Compound & System & Theory & Remark & Total electron-impact ionization cross section at 8 eV [Å²] & Total electron-impact ionization cross section at 10 eV [Å²] & Total electron-impact ionization cross section at 12 eV [Å²] & Total electron-impact ionization cross section at 15 eV [Å²] & Total electron-impact ionization cross section at 20 eV [Å²] & Total electron-impact ionization cross section at 30 eV [Å²] \\
\hline
gaseous Al(NEtMe)3 & name: tris(ethylmethylamido)aluminium & binary-encounter-Bethe (BEB) theory on Hartree-Fock orbitals with an ωB97M-V threshold & not checked against measurements & 0.0743 & 0.952 & 1.98 & 4.62 & 11.8 & 22.7 \\
gaseous TaCl2(OEt) & name: dichloro(ethoxo)tantalum & binary-encounter-Bethe (BEB) theory on Hartree-Fock orbitals with an ωB97M-V threshold & not checked against measurements; Hartree-Fock's electronic state may differ from DFT's; spin-contaminated & 0.293 & 0.891 & 1.40 & 2.98 & 6.86 & 12.2 \\
gaseous Zr(OtBu) & name: (tert-butoxo)zirconium & binary-encounter-Bethe (BEB) theory on Hartree-Fock orbitals with an ωB97M-V threshold & not checked against measurements; Hartree-Fock's electronic state may differ from DFT's & 1.40 & 2.76 & 3.84 & 5.49 & 8.88 & 13.5 \\
gaseous Si(NMe2)(OMe)2 & name: (dimethylamido)dimethoxosilicon & binary-encounter-Bethe (BEB) theory on Hartree-Fock orbitals with an ωB97M-V threshold & not checked against measurements & 0.141 & 0.464 & 0.921 & 2.22 & 5.77 & 11.8 \\